At the r2SCANh level, rhombohedral Ca7GeO38Ta12 (space group R3, rhombohedral) shows a net magnetic moment μ of 0.00 μB/atom.
According to r²SCAN, the (401) surface of Ni8Si2P (space group C2/m) (no spin) has a surface formation energy of 2.07 J m⁻².
At the HSE level, Pt4SeS3 (space group P-4m2) shows a calculated smallest valence-to-conduction band separation at the same k-point of 1.56 eV and a calculated energy gap including spin-orbit interaction of 1.47 eV.
According to r²SCAN, the (111) surface of FeB (space group Cmcm) (remark: on (111), next to B and Fe) has a DFT-r2SCAN energy of side-by-side H2 dissociation products of -0.62 eV.
At the r²SCAN level, hexagonal Ga2NdPt3 (space group P6/mmm, hexagonal) shows a V/N of 18.0 Å^3/atom.
According to r²SCAN, a (10-12)-oriented hexagonal B4HfTi surface (space group P6/mmm, hexagonal) (remark: on (10−12), with the saddle 0.60 eV below the gas) has a kinetic barrier to dissociative adsorption of H2O gas with the r2SCAN meta-GGA of 0.00 eV.
According to HSE, PtC4O2N2H10Cl2 (space group P-1) has a calculated Eg of 4.28 eV.
At the r2SCAN+rVV10 level, monoclinic CuIn3Sr2 (space group Cm, monoclinic) shows an incompressibility of 45 GPa.
According to the study of a defect in DD-RSH-CAM (with r2SCAN+rVV10's lattice and size correction), a vacancy on the Te sublattice in trigonal InSiTe3 (space group P-31m, trigonal) has a distance of the deepest V_Te defect level from a band edge, calculated with DD-RSH-CAM of 0.37 eV and a DD-RSH-CAM donor ionization energy of 0.69 eV.
According to r2SCAN+rVV10, a (011)-oriented triclinic Ag2GeHgS3Se surface (space group P1, triclinic) has a surface formation energy of 0.45 J m⁻².
At the RPBE level, a (10-10)-oriented hexagonal Fe3GaSi2 surface (space group P6/mmm, hexagonal) shows an O adsorption energy (RPBE) of -0.215 eV.
According to r²SCAN, orthorhombic Ta6TiW5 (space group Immm, orthorhombic) has an elongation of the Wulff shape of 1.01, a flatness of the equilibrium crystal shape of 1.01, a weighted surface energy of the Wulff shape of 2.99 J m⁻², an energy of formation of a 5 nm nanocrystal of 0.324 eV per atom and a Wulff shape sphericity Ψ of 0.94.
At the r²SCAN level, hexagonal AlAuLi (space group P-6m2, hexagonal) shows an incompressibility of 66 GPa.
According to r2SCANh, Sr3Sc4O9 (space group R3) has a V/N of 13.6 Å^3/atom.
At the r²SCAN level, a (100)-oriented tetragonal O24Pb8SiTi3Zr4 surface (space group I4mm, tetragonal) shows an ionization potential (IP) of 5.29 eV.
At the r²SCAN level, cubic BaNi4Sn12 (space group Im-3, cubic) shows a D_calc of 7.52 g/cm³, an energy relative to competing phases of 43 meV per atom, a cohesive energy (E_coh) of 3.69 eV per atom and a DOS at EF of 0.45 per eV per atom.
At the py-sc-fermi, on r2SCAN's energies with HSE06's band edges level, triclinic O10SnTi4 (space group P-1, triclinic) (remark: or more) shows a base-10 logarithm of the number of acceptor atoms in solid solution per cubic centimeter of 21.1.
According to the study of doping limits (r2SCAN+rVV10, against HSE06's band edges), orthorhombic Au2BaS4Sn (space group C2221, orthorhombic) has an n-type Fermi-level pinning position below the conduction band edge of 0.37 eV.
According to r²SCAN, triclinic La27Pt17W (space group P1, triclinic) has a formation energy of -0.95 eV per atom.
According to HSE, monoclinic CaLaMgO6Ta (space group Pc, monoclinic) has a calculated smallest valence-to-conduction band separation at the same k-point of 5.97 eV, a D_calc of 6.47 g/cm³ and an energy relative to competing phases of -16 meV per atom.
At the r²SCAN level, Lu2TiO5 (space group Pnma) shows a net magnetic moment μ of 0.00 μB/atom.
At the r²SCAN level, the (21-30) surface of Zr9Mo4B (space group P63/mmc) shows a surface formation energy of 2.12 J m⁻².
According to r²SCAN, a (100)-oriented triclinic Ni2Pt3 surface (space group P-1, triclinic) has a DFT-r2SCAN adsorption energy of atomic hydrogen of -0.52 eV, a DFT-r2SCAN adsorption energy of atomic sulfur of -1.665 eV and a r²SCAN adsorption energy difference ΔE_H* − ΔE_S* of 1.14 eV.
According to r²SCAN, the (10-10) surface of OsSb (space group P63/mmc) has a surface formation energy of 1.10 J m⁻².